{"formula": "ZnNiRhO4", "sg": "Imma", "xc": "r2SCAN+U", "log moment slope with log volume": 0.70, "hydrostatic bulk modulus [GPa]": 182}
{"formula": "AcIr3Ge2", "sg": "P6/mmm", "xc": "r²SCAN", "electrons per atom (filled shells, Ac 6d)": 2.2, "band centre from the Fermi level (filled shells, Ac 6d) [eV]": -3.66, "electrons per atom (filled shells, Ac 5f)": 0.5, "band centre from the Fermi level (filled shells, Ac 5f) [eV]": -3.49, "electrons per atom (filled shells, Ir 5d)": 8.0, "band centre from the Fermi level (filled shells, Ir 5d) [eV]": -3.04}
{"formula": "HfCoNiSn", "sg": "F4̄3m", "case": "119Sn Mössbauer spectrum", "xc": "r²SCAN", "isomer shift against CaSnO3 or SnO2 (Sn) [mm/s]": 1.17, "quadrupole splitting (Sn) [mm/s]": 0.15, "field gradient Vzz (Sn) [×10²¹ V/m²]": -1.77, "field gradient's asymmetry (Sn)": 0.00}
{"formula": "CsCaAsS₄", "sg": "P2₁/m", "xc": "r2SCAN+SOC", "valence spin splitting [meV]": 0.00, "valence spin splitting coefficient α [eV Å]": 0.00, "conduction spin splitting [meV]": 0.00, "conduction spin splitting coefficient α [eV Å]": 0.00}